At the r2SCAN level, tetragonal MnGaAl (P4/nmm) shows a calculated band gap of 0.00 eV.